r2SCAN gives an isolated [001] nanowire with a diameter of 0.58 nm, made of HfSi<sub>2</sub> [Cmcm] (6 atoms per unit cell, composition Hf<sub>2</sub>Si<sub>4</sub>, competing magnetic state with local moments up to 0.4 μ_B summing to 0.8 μ_B) (remark: its moments are unsure) an energy above the non-magnetic state per 6-atom cell of -0.022 eV.
PBEsol on rescaled r2SCAN geometries predicts that an isolated [110] nanowire with a diameter of 0.47 nm, made of TiAl<sub>3</sub> [I4/mmm] (D022 structure, 6 atoms per repeat (Al<sub>4</sub>Ti<sub>2</sub>), competing spin state with local moments up to 0.91 μB and a total of 1.84 μB) (remark: partly reconstructed from the ideal cut) has an energy per 6-atom cell relative to the spin state with moments of up to 1.21 μB summing to 2.52 μB of 0.011 eV.